{"compound": "cesium tetratellurite (Cs2Te4O9)", "space_group": "No. 122", "method": "r²SCAN", "net magnetization [μB per atom]": 0.0}
{"compound": "Cu3SbTe4", "space_group": "No. 121", "method": "r2SCAN+rVV10", "net magnetization [μB per atom]": 0.0}